With HSE06, we obtain for tetragonal CdHfZn (I4mm) an elastic constant C13 of 64.01 GPa, an elastic constant C33 of 123.8 GPa, an elastic constant C44 of 64.23 GPa, a Poisson's ratio (Hill average) of 0.279, a longitudinal speed of sound in a polycrystal of 3.785 km/s and a transverse speed of sound in a polycrystal of 2.096 km/s.
With r2SCAN, we obtain for Cd3Mg3Se5Te (P3m1) an energy of formation of -1.04 eV/atom.
With r2SCAN+SOC, we obtain for L12 PtPd3 (Pm-3m) a density of states within about 0.4 eV of the Fermi level of 1.496 states/eV per atom.
Calculations on tetragonal SiGe7 (P-4m2) (at 8 GPa) with GFN1-xTB (tight binding) yield a computed band gap of 0.00 eV.